DFT results

With HSE06, we obtain for Zr3Pd4As4 [I-42m] (on the lattice of Zr3Pd4Sb4) a calculated minimum direct band gap of 1.160 eV.

With rVV10, we obtain for As₂Bi₄Se₃ [P3̄m1, trigonal] an E_f of -0.19 eV atom⁻¹.

Calculations on intermetallic TaPt₈ [I4/mmm, tetragonal] (uniaxial [100] strain of +1.6%) with HSE12 yield an average volume per atom of 15.3 Å³ per atom.

With BEEF-vdW, we obtain for InGaP2O8 [C2] an average volume per atom of 15.4 Å³ per atom.

Calculations on cubic CTi with optB88-vdW yield a DOS within ~0.2 eV of E_F of 0.147 states/eV per atom.

Calculations on Au₂HgS₃SiTe [Cm, monoclinic] with r²SCAN yield an E_f of -0.22 eV atom⁻¹.

Calculations on Cd₄Mg₂STe₅ [P3m1, trigonal] with PET-OMat-S+D3(BJ) (machine-learned potential) yield an elastic constant C44 of 10.05 GPa, a Hill-averaged Poisson ratio of 0.365, a longitudinal sound velocity v_l (polycrystalline) of 3.341 km/s, a shear sound speed (polycrystalline) of 1.539 km/s and a Debye characteristic temperature from elastic data of 162.2 K.

Calculations on CaMnSiCO6 [R3] with PET-OMat-S (machine-learned potential) yield a shear sound speed (polycrystalline) of 2.891 km/s and a Debye characteristic temperature from elastic data of 416.6 K.

Calculations on Cd₅Se₃Te₂ [C2/m, monoclinic] with LDA (remark: doubtful: it includes the strain energy of another functional's geometry) yield an E_f of -0.37 eV atom⁻¹.

With WC, we obtain for Na₂S₂Se₂SiZn [Fmm2, orthorhombic] ((010)-plane biaxial strain: +1.2%) a strain energy per atom of 1.899 meV per atom and an average in-plane normal stress (+ tensile, − compressive) of 1.073 GPa.

With r²SCAN, we obtain for intermetallic La₃NiAg₂ [P4/mmm, tetragonal] a compression modulus of 57 GPa.

Calculations on ZrPd₂O₆ (zirconium palladium oxide) [P3̄1m, trigonal] (uniaxial [11̄00] strain of -1%) with PBEsol+DMFT yield a long-time d-shell moment in the paramagnet (maximum over sites) of 0.000 μB and a max. d-shell μ_inst of 1.099 μB.

Calculations on Ti3WCN [Imm2] with GGA-PBEsol yield a DOS within ~0.2 eV of E_F of 0.438 states/eV per atom, a G_Hill of 110.0 GPa, an E_VRH of 280.4 GPa, a free-carrier plasma energy averaged over all directions of 3.302 eV, a ρ × λ (directional average) of 16.86 10⁻¹⁶ Ω m² and a Hill-averaged Poisson ratio of 0.275.

With PET-OMAD-S+D3(BJ) (machine-learned potential), we obtain for SbAsS3 [Pmn21] a lowest optical phonon frequency at Γ (imaginary shown as negative) of 17.62 1/cm.

With r²SCAN, we obtain for BiBr₃Cl₃HgRb [P1, triclinic] an average volume per atom of 36.9 Å³ per atom.

Calculations on Y3PdAg2 [C2/m] with GGA-PBEsol yield a DOS within ~0.4 eV of E_F of 0.722 states/eV per atom.

Calculations on Ge₂La₆SSe₃ [C2, monoclinic] with LDA (remark: doubtful: it includes the strain energy of another functional's geometry) yield a mixing energy relative to La₃GeSe₂ and La₃GeS₂ in the Immm structure of 2.641 meV per atom.

With GGA-PBEsol, we obtain for SSe₃Zn₄ [Cm, monoclinic] ((001)-plane biaxial strain: -1%) (remark: without LO-TO splitting) a highest phonon wavenumber at q = 0 (without LO–TO splitting) of 308 1/cm.

Calculations on wurtzite SZn (+4.5% [11̄00]/[0001] shear strain) with HSE06 yield a mean distance to the closest neighbouring atom of 2.343 Å, a distance from sulfur to the closest atom in its first coordination shell of 2.342 Å and a distance from sulfur to the furthest atom in its first coordination sphere of 2.359 Å.

Calculations on AsGa₅N₂Sb₂ [Cm, monoclinic] with PET-MAD-S 1.6 (machine-learned potential) yield a compression modulus of 78 GPa.

With HSE06+D3(BJ), we obtain for Ti2SnPtSe8 [P2/m] an average volume per atom of 21.5 Å³ per atom.

Calculations on intermetallic TiNbRuAl₅ [P4/mmm, tetragonal] with PET-OMat-S (machine-learned potential) yield a compression modulus of 122 GPa.

Calculations on S₄SeZn₅ [I4̄, tetragonal] with GGA-PBEsol yield an E_f of -0.79 eV atom⁻¹.

With TM, we obtain for AlBN2 [P3m1] a calculated minimum direct band gap of 5.106 eV.